Computed values

## aluminium [Fm-3m], [11-2]-oriented open step edge on the (111) face, not reconstructed, height of one monolayer
LDA on rescaled PBEsol geometries results
remark: the same calculation in r2SCAN+rVV10 missed its lab check
step formation energy β per unit length extrapolated to infinite terrace width from 5.7–14.2 Å wide terraces: 95.1 meV/Å

## ruthenium monoaluminide [Pm-3m], step along [010] on the Al-terminated (100) surface, not reconstructed, height of one monolayer
r²SCAN+rVV10 on rescaled PBEsol geometries results
remark: this method missed its lab check
step formation energy β per unit length extrapolated to infinite terrace width from 6.0–14.9 Å wide terraces: 348.1 meV/Å